Simulation summary

compound, symmetry, system, functional, remark, result
Co6Nb4Ta3, #166, -, DFT-PBEsol, -, bulk elastic modulus 239 GPa
lithium zinc germanate (Li2ZnGeO4), #31, -, DFT-HSE06, -, cell parameter a 6.244 Å; cell length b 5.479 Å; c-axis lattice parameter 5.037 Å; calculated density 4.161 g/cc; mean nearest-neighbour (NN) spacing 1.833 Å; shortest interatomic distance d_min 1.758 Å
CaZn2Sn2, Fmmm, -, DFT-r2SCAN, -, average DOS within approximately ±0.4 eV of the Fermi level 0.197 states/eV per atom
Y2CI2, -, "Hf incorporated on the Y sublattice in a sheet, 1 in 14", DFT-PBEsol, doubtful, electron work function 4.5 eV
InAgMgSeS2, #8, -, DFT-r2SCAN, -, heat of formation -0.9 eV per atom
Al3InSb4, #121, -, r2SCAN+D3(BJ), -, calculated largest energy gap near the Fermi level 1.302 eV; calculated gap between the highest occupied and lowest unoccupied levels 1.302 eV
PtSn2HfSe8, #156, "Ga incorporated on the Sn sublattice (site 1 of 2), 1 in 6", HSE06+D3(BJ), -, calculated gap between the highest occupied and lowest unoccupied levels 0.000 eV
Y3Ag2Si4, C2/m, -, DFT-PBEsol, -, average DOS within approximately ±0.4 eV of the Fermi level 0.377 states/eV per atom
Mn3Cs2Te4, #72, -, MS-PBEl, not the ground state, largest local magnetic moment (spin contribution) 4.435 μ_B
IrRuLaB2, #119, -, DFT-PBEsol, without LO-TO splitting, maximum zone-center phonon frequency (no LO-TO splitting) 596 1/cm
Cd5ZnS6, Pm, "neutral Cd interstitial, 24-atom cell", DFT-HSE06, -, calculated largest energy gap near the Fermi level 0.931 eV; calculated gap between the highest occupied and lowest unoccupied levels 0.495 eV
Tl2ZnF4, I4/mmm, "(100) surface, 10.3 Å film", r2SCAN+SOC, -, electron affinity 2.9 eV